Ta2TeO8 (space group C2/m) | r²SCAN shifted to the HSE06 gap | direct absorption onset at α = 1 μm⁻¹ 4.88 eV | calculated blueshift of the absorption onset from the bandgap 0.46 eV | direct absorption onset at α = 10 μm⁻¹ 5.46 eV | α_direct at λ = 589 nm 0.00 per μm | theoretical maximum power conversion efficiency of a 0.5 μm thick solar cell from direct absorption 0.0 %
BiClF2 (space group Cmcm, orthorhombic) | r²SCAN+rVV10 shifted to the HSE06 gap | direct absorption onset at α = 1 μm⁻¹ 4.70 eV | calculated blueshift of the absorption onset from the bandgap 0.16 eV | direct absorption onset at α = 10 μm⁻¹ 4.77 eV | α_direct at λ = 589 nm 0.00 per μm | theoretical maximum power conversion efficiency of a 0.5 μm thick solar cell from direct absorption 0.0 %
C15H16N2O4 (space group P-1) | r²SCAN+rVV10 shifted to the HSE06 gap | direct absorption onset at α = 1 μm⁻¹ 3.84 eV | calculated blueshift of the absorption onset from the bandgap 0.24 eV | direct absorption onset at α = 10 μm⁻¹ 4.77 eV | α_direct at λ = 589 nm 0.00 per μm | theoretical maximum power conversion efficiency of a 0.5 μm thick solar cell from direct absorption 0.3 %
KNaMoO4 (space group P21/m) | r²SCAN shifted to the HSE06 gap | direct absorption onset at α = 1 μm⁻¹ 6.12 eV | calculated blueshift of the absorption onset from the bandgap 0.10 eV | direct absorption onset at α = 10 μm⁻¹ 6.18 eV | α_direct at λ = 589 nm 0.00 per μm | theoretical maximum power conversion efficiency of a 0.5 μm thick solar cell from direct absorption 0.0 %
TlHP2O7 (space group P21/c, monoclinic) | r²SCAN shifted to the HSE06 gap | direct absorption onset at α = 1 μm⁻¹ 4.26 eV | calculated blueshift of the absorption onset from the bandgap 0.46 eV | direct absorption onset at α = 10 μm⁻¹ 4.86 eV | α_direct at λ = 589 nm 0.00 per μm | theoretical maximum power conversion efficiency of a 0.5 μm thick solar cell from direct absorption 0.0 %
SrCuBe2F8 (space group C2/m, monoclinic) | r²SCAN shifted to the HSE06 gap | direct absorption onset at α = 1 μm⁻¹ 7.58 eV | calculated blueshift of the absorption onset from the bandgap 2.78 eV | direct absorption onset at α = 10 μm⁻¹ 7.80 eV | α_direct at λ = 589 nm 0.00 per μm | theoretical maximum power conversion efficiency of a 0.5 μm thick solar cell from direct absorption 0.0 %
C12H16N3O2 (space group C2/c, monoclinic) | r²SCAN+rVV10 shifted to the HSE06 gap | direct absorption onset at α = 1 μm⁻¹ 2.93 eV | calculated blueshift of the absorption onset from the bandgap 0.37 eV | direct absorption onset at α = 10 μm⁻¹ 2.99 eV | α_direct at λ = 589 nm 0.00 per μm | theoretical maximum power conversion efficiency of a 0.5 μm thick solar cell from direct absorption 2.8 %
RaZn2Si2O7 (space group Cmcm, orthorhombic) | r²SCAN shifted to the HSE06 gap | direct absorption onset at α = 1 μm⁻¹ 5.78 eV | calculated blueshift of the absorption onset from the bandgap 0.79 eV | direct absorption onset at α = 10 μm⁻¹ 6.66 eV | α_direct at λ = 589 nm 0.00 per μm | theoretical maximum power conversion efficiency of a 0.5 μm thick solar cell from direct absorption 0.0 %
K2BaGeO4 (space group I-4, tetragonal) | r²SCAN shifted to the HSE06 gap | direct absorption onset at α = 1 μm⁻¹ 5.20 eV | calculated blueshift of the absorption onset from the bandgap 0.70 eV | direct absorption onset at α = 10 μm⁻¹ 5.78 eV | α_direct at λ = 589 nm 0.00 per μm | theoretical maximum power conversion efficiency of a 0.5 μm thick solar cell from direct absorption 0.0 %
MgAl2SiN4 (space group I-42m, tetragonal) | r²SCAN shifted to the HSE06 gap | direct absorption onset at α = 1 μm⁻¹ 5.37 eV | calculated blueshift of the absorption onset from the bandgap 0.89 eV | direct absorption onset at α = 10 μm⁻¹ 5.86 eV | α_direct at λ = 589 nm 0.00 per μm | theoretical maximum power conversion efficiency of a 0.5 μm thick solar cell from direct absorption 0.0 %
CsTlCO3 (space group C2/m, monoclinic) | r²SCAN shifted to the HSE06 gap | direct absorption onset at α = 1 μm⁻¹ 4.19 eV | calculated blueshift of the absorption onset from the bandgap 0.04 eV | direct absorption onset at α = 10 μm⁻¹ 4.96 eV | α_direct at λ = 589 nm 0.00 per μm | theoretical maximum power conversion efficiency of a 0.5 μm thick solar cell from direct absorption 0.0 %
C18H18CoN4O6 (space group P-1) | r²SCAN+rVV10 shifted to the HSE06 gap | direct absorption onset at α = 1 μm⁻¹ 3.26 eV | calculated blueshift of the absorption onset from the bandgap 0.09 eV | direct absorption onset at α = 10 μm⁻¹ 5.03 eV | α_direct at λ = 589 nm 0.00 per μm | theoretical maximum power conversion efficiency of a 0.5 μm thick solar cell from direct absorption 2.0 %
MnSb4O12 (space group P1) | r²SCAN+U shifted to the HSE06 gap | direct absorption onset at α = 1 μm⁻¹ 3.18 eV | calculated blueshift of the absorption onset from the bandgap 0.20 eV | direct absorption onset at α = 10 μm⁻¹ 3.96 eV | α_direct at λ = 589 nm 0.00 per μm | theoretical maximum power conversion efficiency of a 0.5 μm thick solar cell from direct absorption 3.0 %
C7H7IO (space group Pca21, orthorhombic) | r²SCAN+rVV10 shifted to the HSE06 gap | direct absorption onset at α = 1 μm⁻¹ 4.40 eV | calculated blueshift of the absorption onset from the bandgap 0.00 eV | direct absorption onset at α = 10 μm⁻¹ 4.56 eV | α_direct at λ = 589 nm 0.00 per μm | theoretical maximum power conversion efficiency of a 0.5 μm thick solar cell from direct absorption 0.0 %
FrBi4F13 (space group I-4, tetragonal) | r²SCAN shifted to the HSE06 gap+SOC | direct absorption onset at α = 1 μm⁻¹ 5.85 eV | calculated blueshift of the absorption onset from the bandgap 0.18 eV | direct absorption onset at α = 10 μm⁻¹ 5.96 eV | α_direct at λ = 589 nm 0.00 per μm | theoretical maximum power conversion efficiency of a 0.5 μm thick solar cell from direct absorption 0.0 %
Sc(SO4)(OH) (space group C2/c, monoclinic) | r²SCAN shifted to the HSE06 gap | direct absorption onset at α = 1 μm⁻¹ 6.82 eV | calculated blueshift of the absorption onset from the bandgap 0.14 eV | direct absorption onset at α = 10 μm⁻¹ 7.09 eV | α_direct at λ = 589 nm 0.00 per μm | theoretical maximum power conversion efficiency of a 0.5 μm thick solar cell from direct absorption 0.0 %
RbMnBr2F (space group P4/mmm) | r²SCAN+U+rVV10 shifted to the HSE06 gap | direct absorption onset at α = 1 μm⁻¹ 5.28 eV | calculated blueshift of the absorption onset from the bandgap 0.25 eV | direct absorption onset at α = 10 μm⁻¹ 5.62 eV | α_direct at λ = 589 nm 0.00 per μm | theoretical maximum power conversion efficiency of a 0.5 μm thick solar cell from direct absorption 0.0 %
Ba2Y3Si2O8F5 (space group Pba2, orthorhombic) | r²SCAN shifted to the HSE06 gap | direct absorption onset at α = 1 μm⁻¹ 7.40 eV | calculated blueshift of the absorption onset from the bandgap 0.70 eV | direct absorption onset at α = 10 μm⁻¹ 7.75 eV | α_direct at λ = 589 nm 0.00 per μm | theoretical maximum power conversion efficiency of a 0.5 μm thick solar cell from direct absorption 0.0 %
Ra2PbThO6 (space group R-3, rhombohedral) | r²SCAN shifted to the HSE06 gap | direct absorption onset at α = 1 μm⁻¹ 4.30 eV | calculated blueshift of the absorption onset from the bandgap 0.64 eV | direct absorption onset at α = 10 μm⁻¹ 4.41 eV | α_direct at λ = 589 nm 0.00 per μm | theoretical maximum power conversion efficiency of a 0.5 μm thick solar cell from direct absorption 0.0 %
Na3LaCe2S6 (space group C2/m, monoclinic) | r²SCAN+rVV10 shifted to the HSE06 gap | direct absorption onset at α = 1 μm⁻¹ 2.91 eV | calculated blueshift of the absorption onset from the bandgap 0.06 eV | direct absorption onset at α = 10 μm⁻¹ 5.33 eV | α_direct at λ = 589 nm 0.00 per μm | theoretical maximum power conversion efficiency of a 0.5 μm thick solar cell from direct absorption 5.1 %
TlGeSbO4 (space group P21/m, monoclinic) | r²SCAN+rVV10 shifted to the HSE06 gap | direct absorption onset at α = 1 μm⁻¹ 4.02 eV | calculated blueshift of the absorption onset from the bandgap 0.25 eV | direct absorption onset at α = 10 μm⁻¹ 4.24 eV | α_direct at λ = 589 nm 0.00 per μm | theoretical maximum power conversion efficiency of a 0.5 μm thick solar cell from direct absorption 0.0 %
melilite-type Ca2CoSi2O7 | r²SCAN+U shifted to the HSE06 gap | direct absorption onset at α = 1 μm⁻¹ 5.09 eV | calculated blueshift of the absorption onset from the bandgap 0.62 eV | direct absorption onset at α = 10 μm⁻¹ 6.18 eV | α_direct at λ = 589 nm 0.00 per μm | theoretical maximum power conversion efficiency of a 0.5 μm thick solar cell from direct absorption 0.0 %
CaPbTeO6 (space group P312, trigonal) | r²SCAN shifted to the HSE06 gap | direct absorption onset at α = 1 μm⁻¹ 3.77 eV | calculated blueshift of the absorption onset from the bandgap 0.40 eV | direct absorption onset at α = 10 μm⁻¹ 4.51 eV | α_direct at λ = 589 nm 0.00 per μm | theoretical maximum power conversion efficiency of a 0.5 μm thick solar cell from direct absorption 0.5 %
K2HgCl2F2 (space group Pbam, orthorhombic) | r²SCAN shifted to the HSE06 gap | direct absorption onset at α = 1 μm⁻¹ 4.77 eV | calculated blueshift of the absorption onset from the bandgap 0.86 eV | direct absorption onset at α = 10 μm⁻¹ 5.26 eV | α_direct at λ = 589 nm 0.00 per μm | theoretical maximum power conversion efficiency of a 0.5 μm thick solar cell from direct absorption 0.0 %